rev-vdW-DF2 gives the loss of one F atom from adsorbed SiF3I to the Co/Si-terminated CoSi2(110) surface, leaving SiF2I* and F* (remark: not checked against measurements) a ΔE_rxn (species adsorbed separately) of -0.86 eV. DD-PBE0 on HSE06 geometries gives As on Ga's site next to Te on As's site in zinc-blende GaAs (F-43m) (charge 0, spin 1/2, about C3v symmetry) a total arsenic spin population of 0.78 electrons, a total gallium spin population of 0.20 electrons and a total tellurium spin population of 0.02 electrons. r2SCAN-D4/SMD//B3LYP-D4 predicts that H3O⁺-assisted hydrolysis of In(OH)2(H2O)–PH2 (a cluster mimicking InP) at the In–P bond in water (with 6 extra water molecules treated explicitly, 1 mol L⁻¹ etchant, via hydrolysis) (remark: this method missed its lab check; no saddle was found, so a constrained structure stands in for it; includes the metal's uptake of water; the metal may hold too few waters) has a relative free energy of TS2 at 25 °C (In-P cleavage, separated reactants taken as zero) of -13.9 kJ/mol. r2SCAN+rVV10 predicts that the band of the N-C stretch of CH2 bonded to C and N (mixed with the N-C stretch of CH3 bonded to N; 2 modes per cell) at the reacting site after the step N-H* + Hf(NEtMe)4 → N-Hf(NEtMe)3* + HNEtMe on α-cristobalite SiO2(101) with a surface NH2 density of 4.9 nm⁻² (simulation cell of 1.6 nm²) (remark: such values missed their lab check in r2SCAN+rVV10; one of several forms of this termination; the product may have lower forms) has a lowest harmonic normal-mode frequency within the band of 1169 cm^-1, a harmonic wave number of the uppermost mode in the band of 1180 cm^-1, a band position in the harmonic approximation with the electric vector perpendicular to the surface of 1170 cm^-1 and an infrared absorption wavenumber (harmonic approx., in-plane field) of 1175 cm^-1. HSE06 ΔSCF on r2SCAN+rVV10 geometries predicts that a C atom (in CH3AlCl; bonded to 3 H and Al) of the adsorbed product of the step O-H* + AlMe2Cl → O-AlMeCl* + CH4 on hydroxylated (001) face of monoclinic-phase ZrO2 bearing 7.5 bridging OH groups per square nanometer (adsorbate coverage of 0.93 per nm²) (remark: not checked against measurements; the product may have lower forms) has a C 1s XPS chemical shift vs. gas-phase Al(CH3)2Cl (its C bonded to 3 H and Al) of -1.92 eV. DD-RSH-CAM predicts that the Rh_Ca defect in calcium fluoride (Fm-3m, #225) has a nearest-neighbour Rh–F distance, charge state +3 of 1.94 angstrom, a distance of the Rh atom from the lattice site, charge +3 of 0.00 angstrom, a nearest-neighbour Rh–F distance, charge state +2 of 1.89 angstrom, a distance of the Rh atom from the lattice site, charge +2 of 0.01 angstrom, a nearest-neighbour Rh–F distance, charge state +1 of 1.97 angstrom and a distance of the Rh atom from the lattice site, charge +1 of 0.00 angstrom. r2SCAN meta-GGA gives Mg on Ga's site with added H near the interface of Si3N4 on the polar faces of GaN (interface 1 (Si3N4 on Ga-polar GaN(0001)), 5.9 Å into the GaN) (remark: one site in one model; not checked against measurements) a H dissociation energy to an interstitial site 4.9 Å into GaN, E_F at E_V of GaN (positive if bound) of 0.24 eV, an E_b (positive = bound) vs. H_i at 4.9 Å depth in GaN, E_F = (E_V + E_C)/2 of GaN of 0.24 eV and a dissociation energy to interstitial H 4.9 Å inside the GaN, Fermi level at the bottom of the GaN conduction band of 0.24 eV. binary-encounter-Bethe (BEB) theory on G0W0 levels//ωB97X-D3(BJ) gives gaseous IrF3 (name: iridium trifluoride) (remark: not checked against measurements) an electron collisional ionisation rate coefficient in a Maxwellian plasma with kT_e = 2 eV of 1e-16 m³/s, an electron collisional ionisation rate coefficient in a Maxwellian plasma with kT_e = 3 eV of 1e-15 m³/s, an electron collisional ionisation rate coefficient in a Maxwellian plasma with kT_e = 5 eV of 8e-15 m³/s and an electron collisional ionisation rate coefficient in a Maxwellian plasma with kT_e = 10 eV of 4.9e-14 m³/s. PW6B95-D3(BJ)//ωB97X-D3(BJ) predicts that the gas-phase abstraction Ru(C2H5)Cp(CO)2 + Br → Ru(CH3CH)Cp(CO)2 + HBr (remark: the same calculation in ωB97M-V missed its lab check on transition metals' reaction enthalpies) has a Δ_rH(298 K) of 37.7 kJ/mol. BEEF-vdW on rescaled rev-vdW-DF2 geometries predicts that W in place of one Si atom in the top plane of the Si/Ti-terminated C54-TiSi2(131) surface (axes a < b < c) (remark: the same calculation in rev-vdW-DF2 missed its lab check on pure metals) has a substitution energy of W for Si relative to bulk W and bulk Si of 2.26 eV and a solute segregation energy (zero at the corresponding site 4.6 Å deep, negative where this site is more stable) of 0.24 eV. RPBE on rescaled rev-vdW-DF2 geometries predicts that subsurface interstitial P under the stepped Ir(211) surface (1.4 P atoms/nm², most stable site 2.15 to 4.3 Å deep) (remark: the same calculation in rev-vdW-DF2 missed its lab check on pure metals; metastable, as a structure with a displaced host atom lies over 1 eV lower) has an absorption energy of P relative to PH3(g) − 3/2 H2(g) (negative = exothermic) of 2.91 eV and an E − E(P on surface) of 5.17 eV. r2SCAN meta-GGA gives a Ga atom (bonded to 5 O; to 4 O without the defect; 3.76 Å from the defect) at an O vacancy (charge +2; the missing O was bonded to 1 In and 2 Ga; nearest metals Ga at 2.5 Å, In at 2.7 Å, In at 3.4 Å, Ga at 3.6 Å and Ga at 3.7 Å) in In-Ga-O in the amorphous phase (In:Ga at. ratio 1:5) (remark: not checked against measurements; a learned potential made the glass; includes a lasting rearrangement of the glass; without the cell's charged background, about 0.2 eV higher per unit of positive charge; with the core hole its sign may differ) an initial-state gallium 1s core-electron binding energy minus its mean value in the film without defects of 0.35 eV and an initial-state chemical shift of the Ga 1s XPS binding energy from the same atom's defect-free value of 0.02 eV.